Computed values

Q: What does PBE0@PBE give for Zr3GeO8 in I-42m?
A: The calculated VBM–CBM gap is 6.76 eV.

Q: What does HSE06 give for ordered ZnS0.5Te0.5 in R3m, no. 160?
A: The calculated VBM–CBM gap is 1.25 eV.
In experiments on ZnS0.5Te0.5 (alloy), the band gap is 2.36 eV.

Task: estimate the PET-OMat-S (machine-learned potential) result for Pd3NiGeSi3 in Pm, no. 6.
Answer: formation energy from the elements -0.46 eV atom⁻¹

Q: What does PBEsol give for the titanium niobium aluminum carbide TiNbAlC in P-6m2, no. 187 (under uniaxial strain of +3% in the [0001] direction)?
A: The DOS within ~0.2 eV of E_F is 0.343 states/eV per atom, the ΔE vs. the undeformed cell is 9.288 meV/atom and the stress along the uniaxial loading direction (positive for tension) is 7.088 GPa.

Task: estimate the Buckingham (force field) result for anatase TiO2 (biaxial ε_∥ = -1%, (100) plane).
Answer: ΔE vs. the undeformed cell 2.904 meV/atom and average of the two in-plane principal stresses (tension taken as positive) -4.196 GPa

Q: What does PET-MAD-S 1.6+D3(BJ) (machine-learned potential) give for the sodium tin molybdenum oxide Na2SnMoO6 in R-3, no. 148 (remark: without LO-TO splitting)?
A: The maximum zone-center phonon frequency (no LO-TO splitting) is 894 cm⁻¹.

Task: estimate the r2SCAN result for intermetallic Fe3Al in Fm-3m, no. 225 (P = 5 GPa) (remark: doubtful).
Answer: wavenumber of the lowest-lying optical phonon at the Brillouin zone centre (negative if imaginary) 195.0 cm⁻¹

Q: What does PBE give for Cd4Zn2S5Te in P3m1 (at 0.5 GPa)?
A: The V/N is 25.3 Å³ per atom.

Task: estimate the PBEsol result for ZnCdSeTe in P3m1 (remark: without LO-TO splitting).
Answer: maximum zone-center phonon frequency (no LO-TO splitting) 206 cm⁻¹

Task: estimate the r2SCAN result for Si2GeSn in P3m1 (+3% biaxial strain in the (0001) plane, other dimensions held).
Answer: wavenumber of the lowest-lying optical phonon at the Brillouin zone centre (negative if imaginary) 64.36 cm⁻¹

Q: What does r2SCAN+D4 give for the magnesium zinc oxide Mg5Zn2O7 in C2/m, no. 12 (under uniaxial strain of +4.5% in the [010] direction)?
A: The calculated VBM–CBM gap is 3.76 eV.

Task: estimate the revTPSS result for Zr2AlC MAX phase in P63/mmc.
Answer: DOS within ~0.2 eV of E_F 0.336 states/eV per atom